Relaxed structures from a DFT study of these cases:
- tricarbonyl(trimethylenemethane)ruthenium adsorbed on a full inhibitor layer of (dimethylamino)trimethylsilane (bound by SiMe3(NMe2) + H* → SiC3H9* + C2H7N; 2.8 per nm²) on wurtzite CoO(0001) with 5.7 bridging OH per nm² (a model of cobalt's native oxide)
- the reaction Ru(tmm)(CO)3 → C7H5O3Ru* + H* (by C-H scission, and then H2O leaves to the gas; Ru(tmm)(CO)3 = tricarbonyl(trimethylenemethane)ruthenium) at a full inhibitor layer of (dimethylamino)trimethylsilane (bound by SiMe3(NMe2) + H* → SiC3H9* + C2H7N; 2.8 per nm²) on wurtzite CoO(0001) with 5.7 bridging OH per nm² (a model of cobalt's native oxide)
- the reaction Ru(tmm)(CO)3 → Ru(tmm)(CO)2* + CO (Ru(tmm)(CO)3 = tricarbonyl(trimethylenemethane)ruthenium) at a full inhibitor layer of (dimethylamino)trimethylsilane (bound by SiMe3(NMe2) + H* → SiC3H9* + C2H7N; 2.8 per nm²) on wurtzite CoO(0001) with 5.7 bridging OH per nm² (a model of cobalt's native oxide)
- the reaction O-H* + Ru(tmm)(CO)3 → O-Ru(CO)3(tmm·H)* (Ru(tmm)(CO)3 = tricarbonyl(trimethylenemethane)ruthenium) at a full inhibitor layer of (dimethylamino)trimethylsilane (bound by SiMe3(NMe2) + H* → SiC3H9* + C2H7N; 2.8 per nm²) on wurtzite CoO(0001) with 5.7 bridging OH per nm² (a model of cobalt's native oxide)
- tricarbonyl(trimethylenemethane)ruthenium adsorbed on a full inhibitor layer of (dimethylamino)trimethylsilane (bound by SiMe3(NMe2) + H* → SiC3H9* + C2H7N; 2.8 per nm²), less one molecule per cell, on wurtzite CoO(0001) with 5.7 bridging OH per nm² (a model of cobalt's native oxide)
- the reaction Ru(tmm)(CO)3 → C7H5O3Ru* + H* (by C-H scission, and then H2O leaves to the gas; Ru(tmm)(CO)3 = tricarbonyl(trimethylenemethane)ruthenium) at a full inhibitor layer of (dimethylamino)trimethylsilane (bound by SiMe3(NMe2) + H* → SiC3H9* + C2H7N; 2.8 per nm²), less one molecule per cell, on wurtzite CoO(0001) with 5.7 bridging OH per nm² (a model of cobalt's native oxide)
- the reaction O-H* + Ru(tmm)(CO)3 → O-Ru(CO)3(tmm·H)* (Ru(tmm)(CO)3 = tricarbonyl(trimethylenemethane)ruthenium) at a full inhibitor layer of (dimethylamino)trimethylsilane (bound by SiMe3(NMe2) + H* → SiC3H9* + C2H7N; 2.8 per nm²), less one molecule per cell, on wurtzite CoO(0001) with 5.7 bridging OH per nm² (a model of cobalt's native oxide)
- the reaction Ru(tmm)(CO)3 → Ru(tmm)(CO)2* + CO (Ru(tmm)(CO)3 = tricarbonyl(trimethylenemethane)ruthenium) at a full inhibitor layer of (dimethylamino)trimethylsilane (bound by SiMe3(NMe2) + H* → SiC3H9* + C2H7N; 2.8 per nm²), less one molecule per cell, on wurtzite CoO(0001) with 5.7 bridging OH per nm² (a model of cobalt's native oxide)

They can include metastable forms and reference structures, such as a clean host or a free molecule. Learned potentials proposed many of the starting structures, and made any amorphous part.

A slab (C9Co48H40O56Si3), relaxed in r2SCAN+rVV10 with the first 40 atoms held:
156
Lattice="12.7368 0 0 -6.3684 11.0304 0 0 0 25" pbc="T T F"
H 1.754 0.906 6.001
H 8.122 0.905 6.001
H 0.161 3.662 6
H 6.529 3.664 6.001
H -1.429 6.42 6.001
H 4.937 6.42 6.001
H -3.023 9.176 6.001
H 3.343 9.177 6.001
O 1.616 0.841 6.953
O 7.983 0.842 6.953
O 4.662 0.851 7.036
O 11.029 0.853 7.035
O 0.023 3.599 6.952
O 3.07 3.609 7.035
O 6.391 3.6 6.953
O 9.437 3.61 7.036
O -1.568 6.356 6.953
O 1.477 6.366 7.035
O 4.799 6.357 6.953
O 7.845 6.368 7.035
O -3.161 9.113 6.953
O -0.115 9.124 7.035
O 3.206 9.114 6.953
O 6.253 9.125 7.036
Co -0.131 1.685 7.573
Co 6.237 1.686 7.574
Co -1.722 4.443 7.574
Co 4.645 4.444 7.574
Co -3.314 7.199 7.574
Co 3.053 7.201 7.574
Co -4.906 9.958 7.574
Co 1.461 9.959 7.574
Co 3.227 1.888 7.74
Co 9.595 1.89 7.74
Co 1.635 4.645 7.739
Co 8.002 4.647 7.74
Co 0.044 7.403 7.741
Co 6.411 7.405 7.739
Co -1.549 10.16 7.74
Co 4.818 10.162 7.739
O -0.055 1.828 9.52
O 6.283 1.805 9.53
O -1.628 4.589 9.53
O 4.745 4.589 9.503
O -3.243 7.378 9.54
O 3.119 7.358 9.523
O -4.832 10.123 9.506
O 1.565 10.108 9.509
O 3.221 1.86 9.704
O 9.56 1.876 9.692
O 1.573 4.62 9.7
O 7.988 4.612 9.704
O 6.407 7.315 9.674
O 0.016 7.354 9.696
O -1.598 10.113 9.725
O 4.769 10.152 9.675
Co 1.546 0.934 10.14
Co 7.923 0.928 10.115
Co 6.341 3.665 10.124
Co -1.643 6.438 10.141
Co 4.731 6.44 10.101
Co -0.046 3.647 10.204
Co -3.27 9.213 10.2
Co 3.16 9.2 10.184
Co 3.182 3.724 10.336
Co 0.03 9.201 10.344
Co 6.343 9.182 10.277
Co 4.764 0.919 10.43
Co 11.137 0.949 10.413
Co 9.567 3.699 10.416
Co 7.979 6.44 10.427
Co 1.597 6.452 10.413
O 1.654 0.854 12.048
O 7.903 0.871 12.033
O 6.325 3.587 12.044
O 4.73 6.364 12.017
O -0.025 3.519 12.134
O -1.652 6.431 12.078
O 3.213 9.168 12.105
O 6.29 9.042 12.189
O -3.338 9.264 12.173
O 11.092 0.949 12.344
O 3.177 3.78 12.304
O 0.09 9.182 12.316
O 9.57 3.705 12.394
O 1.6 6.449 12.4
O 7.984 6.416 12.422
O 4.716 0.877 12.496
Co -1.507 4.621 12.71
Co 4.845 4.613 12.732
Co 6.409 1.816 12.767
Co 3.067 1.904 12.832
Co -3.153 7.424 12.781
Co 3.265 7.371 12.754
Co -1.635 9.98 12.837
Co -4.965 10.111 12.762
Co 1.705 10.153 12.762
Co 0.063 1.74 12.958
Co 9.442 1.777 13.017
Co 7.826 4.519 13.036
Co 1.452 4.551 13.033
Co -0.101 7.301 13.03
Co 6.234 7.256 12.982
Co 4.744 10.051 13.155
O 1.615 2.644 14.115
O 7.786 2.633 14.056
O 4.667 8.108 14.102
O -1.731 8.298 14.058
O -6.269 10.919 14.099
O 6.144 5.322 14.179
O -0.195 5.4 14.17
O 2.937 10.941 14.218
H 7.729 2.521 15.008
H 4.584 7.915 15.038
H -1.841 8.278 15.011
H 1.653 2.534 15.069
H -6.165 10.908 15.054
H 5.458 2.492 15.289
H 10.409 3.37 15.293
H 2.249 8.123 15.309
H -0.772 2.542 15.381
H 3.962 3.409 15.427
H 0.743 9.027 15.494
Si 5.883 4.926 15.748
Si -0.51 5.012 15.734
C -1.37 3.343 15.828
Si 2.686 10.544 15.785
C 4.966 3.291 15.852
H -2.548 6.426 15.927
C 1.759 8.912 15.891
H 3.845 6.318 16.126
H 7.029 0.907 16.22
H 8.282 4.299 16.16
H 1.846 4.354 16.286
H 4.994 9.698 16.27
C -1.651 6.267 16.531
C 4.8 6.174 16.638
H 11.187 0.38 16.671
C 8.007 0.778 16.693
C 7.512 4.879 16.675
C 1.077 4.992 16.727
H -1.141 7.225 16.674
C 4.318 10.438 16.705
H 8.502 1.752 16.758
H 7.9 5.896 16.784
H 1.491 6.002 16.781
H 5.295 7.143 16.756
H 4.851 2.954 16.887
H -1.582 3.066 16.866
H 1.674 8.563 16.925
H -1.978 5.923 17.516
H 4.567 5.813 17.645
H 7.825 0.446 17.72
H 7.394 4.464 17.68
H 0.906 4.652 17.753
H 4.165 10.179 17.756

A slab (C16Co48H46O59RuSi3), relaxed in r2SCAN+rVV10 with the first 40 atoms held:
173
Lattice="12.7368 0 0 -6.3684 11.0304 0 0 0 27.5" pbc="T T F"
H 1.754 0.906 6
H 8.122 0.905 6.001
H 0.161 3.662 6
H 6.529 3.664 6.001
H -1.429 6.42 6.001
H 4.937 6.42 6
H -3.023 9.176 6.001
H 3.343 9.177 6.001
O 1.616 0.841 6.953
O 7.983 0.842 6.953
O 4.662 0.851 7.036
O 11.029 0.853 7.035
O 0.023 3.599 6.952
O 3.07 3.609 7.035
O 6.391 3.6 6.953
O 9.437 3.61 7.036
O -1.568 6.356 6.953
O 1.477 6.366 7.035
O 4.799 6.357 6.953
O 7.845 6.368 7.035
O -3.161 9.113 6.953
O -0.115 9.124 7.035
O 3.206 9.114 6.953
O 6.253 9.125 7.036
Co -0.131 1.685 7.573
Co 6.237 1.686 7.574
Co -1.722 4.443 7.574
Co 4.645 4.444 7.574
Co -3.314 7.199 7.574
Co 3.053 7.201 7.574
Co -4.906 9.958 7.574
Co 1.461 9.959 7.574
Co 3.227 1.888 7.74
Co 9.595 1.89 7.74
Co 1.635 4.645 7.739
Co 8.002 4.647 7.74
Co 0.044 7.403 7.741
Co 6.411 7.405 7.739
Co -1.549 10.16 7.74
Co 4.818 10.162 7.739
O -0.061 1.84 9.525
O 6.313 1.822 9.514
O -1.625 4.604 9.539
O 4.801 4.622 9.484
O 3.098 7.348 9.528
O -3.249 7.407 9.544
O -4.804 10.095 9.524
O 1.492 10.07 9.538
O 3.214 1.837 9.672
O 9.522 1.872 9.683
O 1.556 4.596 9.705
O 8.008 4.606 9.684
O 0.026 7.359 9.718
O 6.362 7.355 9.661
O -1.595 10.081 9.741
O 4.742 10.132 9.673
Co 1.542 0.919 10.115
Co 7.909 0.894 10.141
Co 6.369 3.669 10.13
Co -1.655 6.459 10.129
Co 4.718 6.456 10.126
Co -0.071 3.646 10.242
Co 3.228 3.715 10.211
Co 3.119 9.198 10.181
Co 7.939 6.449 10.341
Co -3.254 9.212 10.312
Co 6.337 9.207 10.306
Co 4.786 0.91 10.365
Co 11.107 0.945 10.367
Co 9.571 3.695 10.417
Co 1.598 6.429 10.408
Co -0.014 9.178 10.468
O 1.684 0.899 12.022
O 6.389 3.612 12.045
O 4.704 6.383 12.035
O 7.915 0.824 12.061
O -1.68 6.518 12.075
O 3.148 9.15 12.099
O -0.058 3.6 12.211
O 3.342 3.758 12.155
O 6.312 9.104 12.222
O 4.794 0.953 12.349
O 11.097 0.973 12.284
O 7.859 6.399 12.291
O -3.249 9.263 12.322
O 9.59 3.719 12.385
O 1.614 6.348 12.442
O -0.027 9.116 12.512
Co -3.287 7.385 12.714
Co 6.457 1.847 12.773
Co 3.161 1.91 12.753
Co 1.621 4.417 12.792
Co 4.926 4.647 12.752
Co -1.541 4.695 12.77
Co 3.24 7.374 12.793
Co 1.658 10.112 12.827
Co -4.919 10.167 12.787
Co 0.078 1.737 12.914
Co 9.452 1.778 13.006
Co 7.852 4.55 13.048
Co -0.072 7.204 12.96
Co 6.214 7.282 13.011
Co 4.733 10.081 13.126
Co -1.648 10.155 13.122
O 1.775 2.731 14.005
O 0.09 0.013 14.08
O 7.829 2.661 14.069
O 4.609 8.151 14.08
O 6.172 5.387 14.205
O 3.003 10.939 14.207
O -0.699 5.758 14.403
H -2.131 6.354 14.655
O -3.076 6.708 14.652
H 0.182 0.041 15.035
H 4.382 0.837 15.045
H 7.787 2.537 15.021
H -0.607 2.582 14.977
H 1.76 2.691 14.964
H 4.616 7.993 15.026
C -1.846 10.778 15.008
H 2.094 4.923 15.33
O 7.291 8.297 15.272
H 10.58 3.324 15.407
H -3.117 7.353 15.372
H 2.473 8.147 15.445
H 4.092 3.483 15.463
H 0.953 9.039 15.483
H 5.611 2.602 15.619
C -1.101 3.24 15.698
H -1.312 8.224 15.657
C -4.622 8.956 15.743
Si -0.371 4.962 15.822
Si 5.971 5.07 15.807
Si 2.851 10.582 15.801
C 5.045 3.455 16.003
C 1.937 8.952 15.954
H 8.389 4.464 16.101
C 1.456 5.052 16.208
H 5.181 9.732 16.213
H 7.251 1.004 16.292
H 3.955 6.476 16.266
C -1.334 10.303 16.251
C -1.426 8.894 16.502
H 11.388 0.411 16.638
H 1.668 6.041 16.623
C 8.247 0.866 16.721
H 8.777 1.824 16.725
H -1.069 2.744 16.672
C 7.624 4.981 16.686
C 4.947 6.357 16.708
Ru -3.354 9.999 16.707
C 4.515 10.471 16.663
C 1.992 0.571 16.788
H 5.441 7.33 16.763
O 1.443 1.577 16.884
H 8 5.987 16.887
H 1.756 4.311 16.955
H 1.777 8.653 16.994
H 4.821 3.271 17.058
H -2.291 5.898 17.175
C -1.23 5.684 17.323
C 4.816 0.041 17.445
H 4.745 1.117 17.363
H -1.053 8.522 17.447
H 7.526 4.468 17.648
H 4.792 6.024 17.739
H -0.74 6.581 17.698
H 4.378 10.201 17.714
H 8.105 0.575 17.765
H -1.168 4.932 18.117
C -3.811 9.28 18.409
H -1.174 10.692 18.388
O -4.053 8.858 19.446

A slab (C16Co48H46O59RuSi3), relaxed in r2SCAN+rVV10 with the first 40 atoms held:
173
Lattice="12.7368 0 0 -6.3684 11.0304 0 0 0 27.5" pbc="T T F"
H 1.754 0.906 6
H 8.122 0.905 6.001
H 0.161 3.662 6
H 6.529 3.664 6.001
H -1.429 6.42 6.001
H 4.937 6.42 6
H -3.023 9.176 6.001
H 3.343 9.177 6.001
O 1.616 0.841 6.953
O 7.983 0.842 6.953
O 4.662 0.851 7.036
O 11.029 0.853 7.035
O 0.023 3.599 6.952
O 3.07 3.609 7.035
O 6.391 3.6 6.953
O 9.437 3.61 7.036
O -1.568 6.356 6.953
O 1.477 6.366 7.035
O 4.799 6.357 6.953
O 7.845 6.368 7.035
O -3.161 9.113 6.953
O -0.115 9.124 7.035
O 3.206 9.114 6.953
O 6.253 9.125 7.036
Co -0.131 1.685 7.573
Co 6.237 1.686 7.574
Co -1.722 4.443 7.574
Co 4.645 4.444 7.574
Co -3.314 7.199 7.574
Co 3.053 7.201 7.574
Co -4.906 9.958 7.574
Co 1.461 9.959 7.574
Co 3.227 1.888 7.74
Co 9.595 1.89 7.74
Co 1.635 4.645 7.739
Co 8.002 4.647 7.74
Co 0.044 7.403 7.741
Co 6.411 7.405 7.739
Co -1.549 10.16 7.74
Co 4.818 10.162 7.739
O -0.06 1.838 9.525
O 6.314 1.818 9.514
O -1.626 4.6 9.539
O 4.799 4.618 9.485
O 3.099 7.346 9.528
O -3.249 7.405 9.544
O -4.804 10.091 9.525
O 1.493 10.069 9.538
O 3.212 1.832 9.672
O 9.524 1.869 9.684
O 1.558 4.593 9.704
O 8.006 4.601 9.684
O 0.026 7.357 9.718
O 6.361 7.352 9.66
O -1.596 10.078 9.741
O 4.742 10.131 9.673
Co 1.541 0.913 10.117
Co 7.911 0.892 10.143
Co 6.367 3.664 10.131
Co -1.655 6.455 10.127
Co 4.718 6.452 10.127
Co -0.07 3.644 10.24
Co 3.227 3.71 10.212
Co 3.119 9.196 10.182
Co 7.939 6.445 10.338
Co -3.253 9.21 10.314
Co 6.337 9.204 10.307
Co 4.786 0.907 10.363
Co 11.109 0.942 10.369
Co 9.57 3.692 10.417
Co 1.599 6.427 10.406
Co -0.012 9.177 10.467
O 1.676 0.895 12.024
O 6.385 3.611 12.045
O 4.7 6.381 12.036
O 7.914 0.824 12.063
O -1.681 6.515 12.072
O 3.15 9.151 12.099
O -0.06 3.602 12.207
O 3.341 3.754 12.157
O 6.311 9.103 12.223
O 4.792 0.95 12.347
O 11.096 0.974 12.287
O 7.856 6.396 12.289
O -3.252 9.259 12.323
O 9.59 3.719 12.387
O 1.615 6.347 12.441
O -0.022 9.116 12.509
Co 3.155 1.904 12.747
Co -3.29 7.38 12.709
Co 6.454 1.845 12.774
Co 1.621 4.415 12.793
Co 4.925 4.645 12.754
Co -1.541 4.695 12.774
Co 3.24 7.375 12.795
Co 1.66 10.112 12.83
Co -4.92 10.164 12.795
Co 0.074 1.742 12.92
Co -0.072 7.202 12.949
Co 9.451 1.78 13.007
Co 7.85 4.549 13.044
Co 6.21 7.279 13.009
Co 4.733 10.08 13.125
Co -1.646 10.152 13.117
O 1.767 2.731 14.005
O 0.091 0.014 14.083
O 7.824 2.66 14.069
O 4.608 8.151 14.083
O 6.17 5.386 14.207
O 2.999 10.934 14.212
O -0.698 5.763 14.404
O -3.078 6.706 14.647
H -2.133 6.352 14.65
H 0.17 0.039 15.039
H 4.4 0.829 15.049
H 7.781 2.538 15.02
H -0.626 2.612 14.967
H 1.75 2.695 14.965
H 4.617 7.992 15.03
C -1.832 10.769 15.006
H 2.098 4.938 15.319
O 7.292 8.306 15.264
H -3.115 7.357 15.361
H 10.575 3.342 15.461
H 4.098 3.479 15.488
H 2.501 8.144 15.503
H 0.97 9.013 15.529
H 5.621 2.603 15.619
H -1.309 8.212 15.634
C -1.097 3.257 15.716
C -4.617 8.96 15.734
Si -0.365 4.979 15.828
Si 5.978 5.07 15.81
Si 2.855 10.589 15.811
C 5.058 3.452 16.014
C 1.957 8.954 15.996
H 8.402 4.488 16.08
C 1.465 5.065 16.201
H 5.193 9.761 16.202
C -1.32 10.284 16.245
H 7.255 1.01 16.292
H 3.964 6.475 16.269
C -1.419 8.875 16.486
H 11.39 0.437 16.639
H 1.677 6.056 16.612
C 8.25 0.876 16.722
H 8.778 1.836 16.722
H -1.029 2.746 16.68
C 7.636 4.986 16.68
C 4.955 6.356 16.713
Ru -3.34 9.992 16.697
C 4.526 10.492 16.662
C 2.02 0.574 16.783
H 5.448 7.33 16.768
O 1.482 1.586 16.88
H 1.773 4.328 16.948
H 8.004 5.992 16.895
H 1.808 8.677 17.044
H 4.85 3.263 17.071
H -2.233 6.077 17.143
C -1.216 5.725 17.326
C 4.836 0.018 17.442
H 4.771 1.095 17.365
H -1.051 8.49 17.427
H 7.551 4.456 17.634
H 4.798 6.023 17.743
H 4.4 10.214 17.713
H 8.107 0.591 17.769
H -0.643 6.545 17.759
H -1.285 4.945 18.09
C -3.804 9.275 18.4
H -1.156 10.661 18.383
O -4.052 8.86 19.438

A slab (C16Co48H44O58RuSi3), relaxed in r2SCAN+rVV10 with the first 40 atoms held:
170
Lattice="12.7368 0 0 -6.3684 11.0304 0 0 0 27.5" pbc="T T F"
H 1.754 0.906 6
H 8.122 0.905 6.001
H 0.161 3.662 6
H 6.529 3.664 6.001
H -1.429 6.42 6.001
H 4.937 6.42 6
H -3.023 9.176 6.001
H 3.343 9.177 6.001
O 1.616 0.841 6.953
O 7.983 0.842 6.953
O 4.662 0.851 7.036
O 11.029 0.853 7.035
O 0.023 3.599 6.952
O 3.07 3.609 7.035
O 6.391 3.6 6.953
O 9.437 3.61 7.036
O -1.568 6.356 6.953
O 1.477 6.366 7.035
O 4.799 6.357 6.953
O 7.845 6.368 7.035
O -3.161 9.113 6.953
O -0.115 9.124 7.035
O 3.206 9.114 6.953
O 6.253 9.125 7.036
Co -0.131 1.685 7.573
Co 6.237 1.686 7.574
Co -1.722 4.443 7.574
Co 4.645 4.444 7.574
Co -3.314 7.199 7.574
Co 3.053 7.201 7.574
Co -4.906 9.958 7.574
Co 1.461 9.959 7.574
Co 3.227 1.888 7.74
Co 9.595 1.89 7.74
Co 1.635 4.645 7.739
Co 8.002 4.647 7.74
Co 0.044 7.403 7.741
Co 6.411 7.405 7.739
Co -1.549 10.16 7.74
Co 4.818 10.162 7.739
O 6.316 1.824 9.512
O -0.065 1.851 9.525
O -1.633 4.601 9.538
O 4.79 4.623 9.488
O 3.105 7.343 9.53
O -3.245 7.412 9.525
O -4.813 10.103 9.526
O 1.5 10.067 9.536
O 3.205 1.846 9.671
O 9.522 1.87 9.684
O 1.544 4.601 9.703
O 8.003 4.61 9.691
O 6.383 7.339 9.67
O 0.028 7.359 9.716
O -1.583 10.09 9.738
O 4.756 10.126 9.674
Co 1.534 0.929 10.122
Co 7.911 0.89 10.142
Co 6.361 3.669 10.128
Co -1.648 6.452 10.116
Co 4.725 6.456 10.135
Co 3.211 3.723 10.22
Co 3.127 9.196 10.179
Co -0.078 3.654 10.262
Co 7.963 6.446 10.346
Co -3.248 9.231 10.273
Co 6.343 9.193 10.32
Co 4.78 0.922 10.358
Co 11.11 0.942 10.365
Co 9.568 3.69 10.423
Co 1.599 6.432 10.417
Co -0.005 9.176 10.471
O 1.664 0.916 12.029
O 6.365 3.599 12.044
O 4.716 6.4 12.047
O 7.906 0.811 12.06
O -1.723 6.555 12.057
O 3.16 9.155 12.095
O -0.105 3.629 12.225
O 3.3 3.78 12.164
O 6.324 9.074 12.235
O 4.766 0.966 12.336
O 11.097 0.966 12.282
O 7.9 6.357 12.336
O -3.246 9.295 12.312
O 9.576 3.706 12.389
O 1.6 6.371 12.445
Co -3.342 7.434 12.474
O -0.018 9.106 12.503
Co 4.904 4.642 12.738
Co 6.44 1.827 12.767
Co 3.138 1.929 12.764
Co 1.575 4.442 12.835
Co -1.593 4.741 12.817
Co 3.234 7.382 12.796
Co 1.663 10.099 12.832
Co -4.932 10.181 12.786
Co 0.056 1.764 12.924
Co 9.45 1.758 13.009
Co -0.107 7.196 12.993
Co 7.84 4.502 13.052
Co 6.212 7.256 13.069
Co 4.741 10.073 13.128
Co -1.621 10.169 13.107
O 1.758 2.759 14.023
O 0.087 0.008 14.076
O 7.806 2.628 14.064
O 4.607 8.154 14.094
O 6.166 5.37 14.194
O 3.004 10.93 14.211
O -0.709 5.766 14.324
H 0.189 0.007 15.031
H 7.764 2.503 15.015
H -0.593 2.626 14.956
H 1.709 2.682 14.98
H 4.576 8.019 15.043
C -1.789 10.762 14.991
H 4.454 0.819 15.079
O 7.586 8.04 15.077
H 10.518 3.242 15.301
H 4.045 3.499 15.474
H -1.373 8.159 15.475
H 5.554 2.593 15.564
C -1.174 3.254 15.638
H 1.924 4.879 15.591
H 2.53 8.138 15.56
C -4.439 8.791 15.595
H 1.002 9.009 15.566
Si -0.568 5.028 15.788
Si 5.963 5.044 15.797
Si 2.88 10.596 15.816
C 5.013 3.443 15.985
H 8.382 4.43 16.025
C 1.991 8.963 16.03
H 5.224 9.765 16.205
C -1.274 10.207 16.198
H 7.274 1.005 16.312
H 3.965 6.46 16.301
C 1.207 5.13 16.378
C -1.396 8.79 16.358
H 11.429 0.449 16.611
H -1.146 2.776 16.622
C 7.629 4.931 16.641
Ru -3.297 9.91 16.623
C 2.02 0.466 16.726
C 8.279 0.886 16.727
H 8.797 1.851 16.71
H 1.421 6.152 16.7
C 4.975 6.35 16.705
H -2.455 6.382 16.74
H 5.473 7.323 16.716
C 4.559 10.509 16.653
O 1.456 1.466 16.825
H 8.011 5.93 16.862
H 4.816 3.233 17.04
C -1.669 5.739 17.135
H 1.842 8.714 17.086
H 1.393 4.468 17.229
H -1.029 8.341 17.271
H 4.835 0.969 17.401
C -1.485 10.918 17.429
H 7.563 4.39 17.589
H -2.158 4.924 17.673
H 4.862 6.043 17.75
H 4.437 10.25 17.708
H 8.154 0.609 17.778
H -1.103 6.316 17.868
C -3.779 9.125 18.29
H -1.118 10.484 18.354
O -4.032 8.653 19.302
